Compound  Case  Functional  Remark  Result
gaseous TiCl3(NHtBu)  name: (tert-butylamido)trichlorotitanium  r2SCAN-D4//ωB97X-D3(BJ)  not checked against measurements  VIE 9.16 eV; EA (vertical) 1.30 eV; electron affinity (adiabatic) 1.82 eV; vertical electron detachment energy of the anion 2.13 eV
low-cristobalite SiO2(101) surface with 4.9 F per 100 Å²  etch step (*O)3SiF + HF(g) + H2O(g) → (*O)2SiF2 + *OH + H2O(g) (HF breaking the Si-O back bond, with H2O as the proton's relay), 1.63 nm² cell  r2SCAN+rVV10  -  slab HOMO energy vs. vacuum before the reaction step -9.39 eV; LUMO level of the slab before the etch step (E_vac = 0) -2.33 eV; slab HOMO energy vs. vacuum after reaction, with any gas-phase product removed -9.18 eV; E_LUMO of the reacted slab (E_vac = 0, any gas product removed) -2.15 eV
clean Ru(0001) vs. amorphous SiO2 with 4.1 OH/nm²  initial uptake of tricarbonyl(trimethylenemethane)ruthenium after the inhibitor benzenethiol (100 Pa; a full layer wherever it stays), precursor at 10 Pa  transition-state theory on r2SCAN+rVV10 (no better than guessing on published processes)  this method missed its lab check on sticking probabilities; first steps on ideal surfaces, not a film's selectivity; one patch of a glass that a learned potential made; the limits are for a further step that takes 1 s or no time; the reference surface relaxed to a lower form; the slab has a lower form; this approach missed its lab check on selectivity; uptake on Ru(0001) is rough  minimum log10 ratio of the uptake rate on Ru(0001) to that on SiO2 at 250 °C -3.9; minimum log10 ratio of the uptake rate on Ru(0001) to that on SiO2 at 350 °C -3.2; maximum log10 ratio of uptake rates, Ru(0001) over SiO2, at 250 °C (upper bound) -2.4; maximum log10 ratio of uptake rates, Ru(0001) over SiO2, at 350 °C (upper bound) 0.1
OH(ads) on clean Pt(111)  coverage 0.94 per nm², intact  RPA@PBEsol//r2SCAN+rVV10  -  adsorbate binding energy Eb (more negative = stronger binding) -1.96 eV
reaction IrCp(CO)2(g) + 1/6 (CH3)3CNH2(g) → Ir(s) + CpH(g) + 1/6 CH3CCH(g) + 1/6 HCN(g) + 2 CO(g)  -  ωB97M-V with measured sublimation enthalpies  this method missed its lab check  reaction enthalpy at 298 K 1.51 eV
RuAl(110) (clean surface)  C atom (bonded to H and 2 C, and to Ru of the surface; one of 4 alike) of intact adsorbed aniline, coverage 1.00 per nm²  r2SCAN ΔSCF on r2SCAN+rVV10 geometries  not checked against measurements  work-function-corrected C 1s binding-energy shift (φ of the adsorbate-free surface added) relative to C bonded to H and 2 C in the free aniline molecule, with bonds of 1.39 and 1.39 Å to heavy atoms -1.09 eV; initial-state part of the C 1s shift (relative to C bonded to H and 2 C in gaseous aniline, 1.39 and 1.39 Å from its heavy neighbours, after adding the adsorbate-free surface's work function) 1.69 eV; final-state (screening) part of the C 1s shift (relative to C bonded to H and 2 C in gaseous aniline, 1.39 and 1.39 Å from its heavy neighbours, after adding the adsorbate-free surface's work function) -2.78 eV
SiI(a) → I(a) + Si(a) dissociation step on the Si-terminated (112) facet of tetragonal MoSi2  -  harmonic transition-state theory on rev-vdW-DF2  this method missed its lab check on barriers; the surface itself rearranges  log10 of the forward rate constant in s⁻¹ at 200 °C 11.3; log10 of the forward rate constant in s⁻¹ at 300 °C 11.5; log10 of the forward rate constant in s⁻¹ at 400 °C 11.5
clean Mo(110) vs. amorphous SiO2 with 4.1 OH/nm²  initial uptake of MoCl5 after the inhibitor pentanenitrile (100 Pa; a layer with a one-molecule gap in each cell wherever it stays), precursor at 10 Pa  transition-state theory on rev-vdW-DF2//r2SCAN+rVV10 (no better than guessing on published processes)  this method missed its lab check on sticking probabilities; first steps on ideal surfaces, not a film's selectivity; one patch of a glass that a learned potential made; the slab has a lower form; this approach missed its lab check on selectivity; uptake on Mo(110) may be too high; uptake on SiO2 may be too low  log10 uptake rate on Mo(110) minus log10 uptake rate on SiO2 at 250 °C 2.0; log10 uptake rate on Mo(110) minus log10 uptake rate on SiO2 at 400 °C 2.5; log10 uptake rate on Mo(110) minus log10 uptake rate on SiO2 at 550 °C 2.8